Hf2PdH2 (I4/mmm), neutral Pd vacancy, 25-atom cell by DFT (r2SCAN) => near-Fermi-level density of states (DOS, window half-width ≈ 0.4 eV) 0.546 states/eV per atom
MgCu2-type Pt₂Yb, neutral vacancy on the Yb sublattice (V_Yb), 24-atom cell by DFT (PBEsol) => near-Fermi-level density of states (DOS, window half-width ≈ 0.4 eV) 0.528 states/eV per atom
Pt3Ag5 (R-3m), Cd substituting for Ag (site 1 of 3), 1 in 20 by r²SCAN+D3(BJ) => near-Fermi-level density of states (DOS, window half-width ≈ 0.4 eV) 0.369 states/eV per atom
AsTe₂Y₃ (P-3m1), neutral vacancy on the Te sublattice (V_Te), 54-atom cell by HISS => near-Fermi-level density of states (DOS, window half-width ≈ 0.4 eV) 0.397 states/eV per atom
MgYCu (P-62m), Lu substituting for Y, 11.1% Lu by hybrid DFT (HSE06) => near-Fermi-level density of states (DOS, window half-width ≈ 0.4 eV) 0.705 states/eV per atom
A15 AuTa₃, Be-for-Au substitution (Be_Au), 1 in 8 by r²SCAN+SOC => near-Fermi-level density of states (DOS, window half-width ≈ 0.4 eV) 0.931 states/eV per atom
GeNiTi (P-62m), Zn-for-Ni substitution (Zn_Ni), 16.7% Zn by hybrid DFT (HSE06) (remark: doubtful: the average over energy may be far from the value at the Fermi level itself, and can even change the other way) => near-Fermi-level density of states (DOS, window half-width ≈ 0.4 eV) 0.384 states/eV per atom
Ba₅LiNb₄O₁₅ (R-3m), neutral vacancy on the Ba sublattice (V_Ba) (site 1 of 3), 25-atom cell by hybrid DFT (HSE06) => near-Fermi-level density of states (DOS, window half-width ≈ 0.4 eV) 0.359 states/eV per atom
As₂BaCu₄ (R-3m) by DFT (LDA) => near-Fermi-level density of states (DOS, window half-width ≈ 0.4 eV) 0.265 states/eV per atom
Nb3CrAl2C2 (P3m1), In substituting for Al (15-fold site), 1 in 8 by hybrid DFT (HSE06) => near-Fermi-level density of states (DOS, window half-width ≈ 0.4 eV) 0.311 states/eV per atom
NZnZr₂ (P6₃/mmc), neutral vacancy on the Zr sublattice (V_Zr), 32-atom cell by r²SCAN+SOC => near-Fermi-level density of states (DOS, window half-width ≈ 0.4 eV) 0.476 states/eV per atom
6R-Se₂Ta by r²SCAN+D3(BJ) => near-Fermi-level density of states (DOS, window half-width ≈ 0.4 eV) 0.532 states/eV per atom